Computed values

DFT (r2SCAN) run on ordered Al1.5Ga0.5SbBi [Fmm2, orthorhombic] finished: average distance d_avg from Al to the 4 nearest atoms = 2.714 Å
DFT (PBEsol) run on ordered In0.5Al0.5S0.5Te0.5 [Pm, monoclinic] finished: average distance d_avg from Al to the 4 nearest atoms = 2.564 Å
DFT (PBEsol) run on ordered In0.5Al0.25Ga0.25S [C2, monoclinic] finished: average distance d_avg from Al to the 4 nearest atoms = 2.273 Å, average distance d_avg from Ga to the 4 nearest atoms = 2.295 Å
DFT (r2SCAN) run on AlInSiS [Cc] finished: average distance d_avg from Al to the 4 nearest atoms = 2.405 Å, average distance d_avg from In to the 4 nearest atoms = 2.623 Å
DFT (PBEsol) run on ordered AuAl0.5Ga0.5S0.5Se1.5 [P1, triclinic] finished: average distance d_avg from Al to the 4 nearest atoms = 2.393 Å
hybrid DFT (HSE06) run on ordered Al0.25Ga0.75P0.5As0.25Sb0.25 [Pmm2, orthorhombic] finished: average distance d_avg from Al to the 4 nearest atoms = 2.435 Å
DFT (r2SCAN) run on ordered CaAl3.5Ga0.5O7 [P1, triclinic] finished: average distance d_avg from Al to the 4 nearest atoms = 1.764 Å
DFT (r2SCAN) run on Ca2Al3SnGe4 [Cm] finished: average distance d_avg from Al to the 4 nearest atoms = 2.588 Å, average distance d_avg from Sn to the 4 nearest atoms = 2.698 Å
DFT (PBEsol) run on LaCuAl2Ga [Fmm2, orthorhombic] finished: average distance d_avg from Al to the 4 nearest atoms = 2.563 Å
DFT (r2SCAN) run on ordered Al1.5Ga0.5S2Te [Cm, monoclinic] finished: average distance d_avg from Al to the 4 nearest atoms = 2.367 Å